Calculated properties

- reaction 13/2 Mo(s) + CH3CH(CH3)OH(g) → 3 Mo2C(s) + 1/2 MoO2(s) + 4 H2(g): r2SCAN+rVV10//rev-vdW-DF2 (remark: not checked against measurements) reaction energy (electronic) -0.98 eV, ΔG$_{rxn}$ (200 °C, each gas at 1 bar) -3.34 eV, ΔG$_{rxn}$ (300 °C, each gas at 1 bar) -3.64 eV, ΔG$_{rxn}$ (400 °C, each gas at 1 bar) -3.96 eV
- MoF$_{6}$(g) + 6 Al(CH$_{3}$)$_{3}$(g) → Mo(s) + 6 Al(CH$_{3}$)$_{2}$F(g) + 3 C$_{2}$H$_{6}$(g): r2SCAN+rVV10//rev-vdW-DF2 (remark: this method missed its lab check, putting depositions too far uphill) reaction energy (electronic) -9.08 eV, ΔG$_{rxn}$ (200 °C, each gas at 1 bar) -9.87 eV, ΔG$_{rxn}$ (300 °C, each gas at 1 bar) -10.08 eV, ΔG$_{rxn}$ (400 °C, each gas at 1 bar) -10.28 eV